Computed values

* GaIn3As4 (space group Cm), (010) facet, 8.5 Å thick layer: DFT-PBEsol mean NN distance 2.534 Å, geometric slab thickness excluding atomic radii 7.105 Å, separation of the closest pair of atoms 2.433 Å
* AlMg (space group R-3m), (10-10) facet, 3.5 Å thick layer: DFT-PBEsol mean NN distance 2.813 Å, geometric slab thickness excluding atomic radii 2.671 Å, separation of the closest pair of atoms 2.669 Å
* B20 NiSi, (001) facet, 9.0 Å thick layer: DFT-PBE mean NN distance 2.332 Å, geometric slab thickness excluding atomic radii 7.722 Å, separation of the closest pair of atoms 2.279 Å
* BiSbSTe2 (space group R3m), sheet, 3 layers: PBE+D3(BJ) mean NN distance 2.925 Å, distance between the outermost atomic planes 26.62 Å, mean layer spacing 9.707 Å
* Ga2In3Sb5 (space group C2), (100) facet, 15.1 Å thick layer: DFT-PBEsol mean NN distance 2.759 Å, geometric slab thickness excluding atomic radii 14.08 Å, separation of the closest pair of atoms 2.652 Å
* Nb2MgO5 (space group Cmcm), (001) facet, 14.7 Å thick layer: DFT-PBEsol mean NN distance 1.935 Å, geometric slab thickness excluding atomic radii 13.28 Å, separation of the closest pair of atoms 1.788 Å
* Si2CGe (space group P3m1), (11-20) facet, 6.9 Å thick layer: DFT-PBE mean NN distance 2.006 Å, geometric slab thickness excluding atomic radii 6.850 Å, separation of the closest pair of atoms 1.832 Å
* NiCo2VSi2 (space group Pmn2_1), (100) facet, 7.3 Å thick layer: DFT-PBE mean NN distance 2.257 Å, separation of the closest pair of atoms 2.157 Å
* Al3Cu (space group C2/m), (010) facet, 9.8 Å thick layer: DFT-PBEsol mean NN distance 2.594 Å, geometric slab thickness excluding atomic radii 8.317 Å, separation of the closest pair of atoms 2.479 Å
* SnSi3C4 (space group P3m1), (11-20) facet, 4.8 Å thick layer: DFT-PBEsol mean NN distance 1.853 Å, geometric slab thickness excluding atomic radii 3.792 Å, separation of the closest pair of atoms 1.765 Å
* CoIrGe2 (space group P2_1), (001) facet, 4.8 Å thick layer: DFT-PBEsol mean NN distance 2.367 Å, geometric slab thickness excluding atomic radii 3.023 Å, separation of the closest pair of atoms 2.355 Å
* CuAl (space group C2/m), (100) facet, 8.6 Å thick layer: DFT-PBE mean NN distance 2.588 Å, geometric slab thickness excluding atomic radii 6.541 Å, separation of the closest pair of atoms 2.571 Å
* Mo2Se3Te (space group Cm), sheet, 1 layer: PBE+D3(BJ) mean NN distance 2.559 Å, distance between the outermost atomic planes 3.558 Å, a 3.333 Å, cell length b 5.761 Å
* hcp Al, (0001) facet, 9.4 Å thick layer: DFT-PBE mean NN distance 2.855 Å, geometric slab thickness excluding atomic radii 7.044 Å, separation of the closest pair of atoms 2.855 Å
* tetragonal BaPbO3 (space group I4/mcm), (100) surface, 12.0 Å film: DFT-PBEsol mean NN distance 2.229 Å, geometric slab thickness excluding atomic radii 11.20 Å, separation of the closest pair of atoms 2.028 Å
* NbP (space group I4_1md), (110) facet, 8.3 Å thick layer: DFT-PBE mean NN distance 2.481 Å, geometric slab thickness excluding atomic radii 7.231 Å, separation of the closest pair of atoms 2.394 Å
* In4CuAu (space group I422), (100) facet, 13.6 Å thick layer: DFT-PBEsol mean NN distance 2.748 Å, geometric slab thickness excluding atomic radii 12.28 Å, separation of the closest pair of atoms 2.654 Å
* Pt2GeSi (space group Pmc2_1), (010) facet, 12.2 Å thick layer: DFT-PBE mean NN distance 2.420 Å, geometric slab thickness excluding atomic radii 10.70 Å, separation of the closest pair of atoms 2.341 Å
* Zn2Mg3O5 (space group C2/m), (100) facet, 13.1 Å thick layer: DFT-PBE mean NN distance 2.032 Å, geometric slab thickness excluding atomic radii 12.20 Å, separation of the closest pair of atoms 1.877 Å
* tetragonal BaO2 (space group I4/mmm), (001) surface, 13.7 Å film: DFT-r2SCAN mean NN distance 1.878 Å, geometric slab thickness excluding atomic radii 11.76 Å, separation of the closest pair of atoms 1.479 Å
* BaCuTeF (space group P4/nmm), (100) surface, 6.5 Å film: DFT (LDA) mean NN distance 2.517 Å, geometric slab thickness excluding atomic radii 4.666 Å, separation of the closest pair of atoms 2.483 Å
* CdPt3 (space group Pm-3m), (111) facet, 6.9 Å thick layer: DFT-r2SCAN mean NN distance 2.789 Å, geometric slab thickness excluding atomic radii 5.127 Å, separation of the closest pair of atoms 2.775 Å
* InAgAu3 (space group P3m1), (11-20) facet, 9.2 Å thick layer: DFT-PBE mean NN distance 2.788 Å, geometric slab thickness excluding atomic radii 6.976 Å, separation of the closest pair of atoms 2.746 Å
* GaPt2Sb (space group Pmn2_1), (100) facet, 3.8 Å thick layer: DFT-PBEsol mean NN distance 2.548 Å, geometric slab thickness excluding atomic radii 3.035 Å, separation of the closest pair of atoms 2.517 Å